First-principles data

| crystal | space group | case | lab value | method | result |
|---|---|---|---|---|---|
| HfNbO4 | R-3m | -3% isotropic strain within the (0001) plane | - | r2SCAN | density of states within about 0.2 eV of the Fermi level 0.738 states/eV per atom |
| B$_2$Mn | No. 191 | biaxial ε$_∥$ = +3%, (0001) plane | unstrained B2Mn (P6/mmm): ordered moment 2.6 μB (for Mn, 77 K) | PBE | density of states within about 0.4 eV of the Fermi level 0.246 states/eV per atom; largest spin moment on one atom 2.313 μB |
| Se$_2$Te$_3$Zn$_5$ | No. 119 | under uniaxial strain of -1.5% in the [001] direction | - | PBE | theoretical smallest direct gap 0.933 eV |
| AsGe$_2$S$_5$V | No. 156 | using the Ge$_2$VSbS$_5$ cell parameters | - | r2SCAN | net moment 0.22 μB per atom |